Simulation summary

1. IrPt (P4/nmm, #129): LDA (VWN) density of states N(E) averaged over approximately EF ± 0.2 eV 1.120 states/eV per atom, ⟨vF⟩ 4.533 10⁵ m/s
2. SrPbCu2O2Se2 (P3m1): PBEsol+DMFT maximum PM-phase persistent d-shell moment 0.064 μB, largest unscreened (instantaneous) d-shell local moment 0.599 μB, ratio of the quasiparticle effective mass to the band mass 1.059
3. In4NPAs2 (I-4, #82): SG4 E_form 0.0 eV/atom
4. Nb3Ru2Mo2 (R-3m, #166): PBEsol softest optical mode frequency at q = 0 (negative if unstable) 128.3 cm^-1, 300 K lattice-scattering resistivity in the basal plane 36.23 μΩ cm, phonon-limited resistivity along the c axis at 300 K 43.56 μΩ cm, electron-phonon mass enhancement parameter λ 0.930, mean free path of electrons at 300 K 2.963 nm
5. Tl2TeCl2Br4 (I4/m, #87): HSE06 calculated direct gap Eg,dir 3.170 eV, harmonic average of the effective mass of holes over crystal directions 2.162 m_e
6. tetragonal PTO (P4mm, #99): r2SCAN cell parameter a 3.868 angstrom, ρ_calc 7.718 g/cm³, average nearest-neighbor distance ⟨dNN⟩ 1.994 angstrom, average distance d_avg from Pb to the 8 nearest atoms 2.649 angstrom; vs lab value: a = 3.889 Å (macedonite, tetragonal), density 7.9 g/cm³ (single crystal)
7. HgGa2SeTe3 (P1, #1): B1WC calculated VBM–CBM gap 1.5 eV
8. MoAlSi (P3212, #153): PBEsol 300 K lattice-scattering resistivity in the basal plane 62.41 μΩ cm, phonon-limited resistivity along the c axis at 300 K 26.14 μΩ cm, electron-phonon mass enhancement parameter λ 0.360, mean free path of electrons at 300 K 4.759 nm
9. Ra2ZnF6 (P-3m1, #164): r2SCAN (remark: doubtful) harmonic average of the effective mass of holes over crystal directions 3.862 m_e
10. CsKPdCl4 (Pmmm, #47), -1.5% isotropic strain within the (001) plane: r2SCAN low-frequency dielectric constant 5
11. Cs4Au2PAs (Amm2, #38): MS1 E_form -0.5 eV/atom
12. half-Heusler TiIrAs, +0.5% isotropic strain within the (001) plane: mBJ calculated direct gap Eg,dir 1.240 eV